When LiCo2Sn (Fm-3m) is calculated with DFT (r2SCAN), the V/N is 13.5 Å³/atom.

When Be2(BO3)F (R-3c) is calculated with DFT (r2SCAN), the mass per unit volume is 2.24 g/cc, the energy above the convex hull of competing phases is -60 meV atom⁻¹ and the cohesive energy is 6.32 eV atom⁻¹.

When KMoCl3 (C2/c) is calculated with r2SCAN+U, the maximum local magnetic moment is 2.76 μB, the magnetisation μ0M is 0.00 T and the energetic preference for ferromagnetism over the lowest-lying alternative ordering is -28 meV per magnetic atom.

When Zr2ZnN (Cmcm) is calculated with r2SCAN+rVV10, the magnetization M is 0.00 μB/atom.

We ran PBEsol, harmonic on Li7Pd (P-6m2) and found that its lowest non-acoustic phonon frequency at Γ using the PBEsol functional (negative values denote imaginary modes) is 84 cm⁻¹, its highest Γ-point phonon frequency without LO-TO splitting (PBEsol) is 415 cm⁻¹, its minimum phonon wavenumber over wave vectors that double the unit cell (DFT-PBEsol, negative when imaginary) is 38 cm⁻¹, its largest imaginary phonon frequency from PBEsol (shown as negative, 0 if none) is 0 cm⁻¹, its highest phonon frequency calculated with PBEsol is 423 cm⁻¹ and its average phonon wavenumber in GGA-PBEsol is 236 cm⁻¹.

When MnFe2O4 (I2_12_12_1) is calculated with r2SCAN+U, the E_form is -1.77 eV atom⁻¹. Experiment gives MnFe2O4 (cubic, Fd-3m) a formation enthalpy of -1228.8 kJ/mol, or -1.8194 eV/atom (298 K).

When Ag2HgI4 (I-4) is calculated with r2SCAN+D4, the E_form is -0.31 eV atom⁻¹.

When Pt3Ag (I4/mmm) is calculated with DFT (r2SCAN), the E_form is 0.04 eV atom⁻¹.

We ran a learned potential, on a structure that the potential relaxed and DFT didn't on PbBiFeS4 (Imm2) and found that its V_MLIP (MLIP-relaxed geometry, not DFT-relaxed) is 23.35 Å³/atom, its E_f (MLIP energy and geometry, not DFT-relaxed) is -0.341 eV atom⁻¹ and its energy relative to competing phases from a machine-learning potential, on a geometry optimized with the potential but not with DFT is 136 meV atom⁻¹.

We ran hybrid DFT (HSE06) on Al(SO4)F (P2_12_12_1) and found that its E_form is -2.28 eV atom⁻¹.

When B-type Y2O3 is calculated with DFT (r2SCAN), the magnetization M is 0.00 μB/atom.

When Mn2FeO6 (P2_1/c) is calculated with r2SCAN+U, the computed min. direct gap is 0.69 eV.

When Co7Ge (Im-3m) is calculated with DFT (r2SCAN), the computed band gap Eg is 0.00 eV.

We ran DFT (r2SCAN) on MgZr3H8 (Pm-3m) and found that its V/N is 9.0 Å³/atom.

When Hg2SO4 (P2/c) is calculated with hybrid DFT (HSE06), the computed min. direct gap is 4.07 eV.

We ran r2SCAN+rVV10 on PbC6ClF (P1) and found that its mass per unit volume is 4.36 g/cc and its energy above the convex hull of competing phases is 70 meV atom⁻¹.

When LiFeSi2O6 pyroxene (C2/c) is calculated with r2SCAN+U, the magnetization M is 0.00 μB/atom.

When RbNaCrO4 (I-4) is calculated with DFT (r2SCAN), the computed band gap Eg is 3.36 eV.

We ran r2SCAN+U on Na2MnScO3F (P63mc) and found that its maximum local magnetic moment is 3.96 μB, its magnetisation μ0M is 0.00 T and its energetic preference for ferromagnetism over the lowest-lying alternative ordering is -139 meV per magnetic atom.

We ran r2SCAN linear response on SnTc2O6 (C2/m) and found that its linear-response magnon bandwidth W is 358 meV, its paramagnetic Curie temperature θp from linear-response theory is -1659 K and its spin-wave velocity vsw from linear-response theory is 128.8 km/s.

When KMnCl3 (Imma) is calculated with r2SCAN+U+rVV10, the max. AM spin splitting is 0.08 eV, the mean altermagnetic band splitting is 0.013 eV and the energy gain of the most stable altermagnetic configuration over the lowest non-altermagnetic one is 10.1 meV per magnetic atom.

When CsRbPoF6 (F-43m) is calculated with DD-r2SCANH with spin-orbit coupling, the lowest direct band-to-band transition energy minus band gap in DD-r2SCANH is 0.26 eV.

We ran r2SCAN+U+rVV10 on FeTcO3 (Cc) and found that its maximum local magnetic moment is 3.39 μB and its magnetisation μ0M is 0.00 T.

We ran r2SCAN+U on Cs2KMnO4 (P2_1/m) and found that its mass per unit volume is 4.12 g/cc and its energy above the convex hull of competing phases is -11 meV atom⁻¹.

When TlAg5Se3 (P4/nbm) is calculated with DFT (PBE), the magnetization M is 0.00 μB/atom.

When Sr4VSb3O14 (Pmc21) is calculated with r2SCAN+U, the magnetization M is 0.00 μB/atom.

When NdZn2 (Imma) is calculated with DFT (r2SCAN), the mass per unit volume is 7.22 g/cc, the energy above the convex hull of competing phases is -45 meV atom⁻¹ and the density of states at the Fermi level is 0.82 per eV per atom.

We ran r2SCAN+U on Li2CrO3 (P2/c) and found that its magnetization M is 0.00 μB/atom.

We ran DFT (r2SCAN) on Bi4O7 (P2_1) and found that its E_form is -1.17 eV atom⁻¹.

When Li2FeO3 (Fddd) is calculated with r2SCAN+U, the maximum local magnetic moment is 3.24 μB, the magnetisation μ0M is 0.00 T and the energetic preference for ferromagnetism over the lowest-lying alternative ordering is -52 meV per magnetic atom.

When Rh2GeSi (P21/m) is calculated with DFT (r2SCAN), the shear modulus of elasticity is 81 GPa and the Young's modulus E is 213 GPa.

When Rb2CoMn2S4 (C222) is calculated with DFT (r2SCAN), the bipolar splitting is 0.00 eV.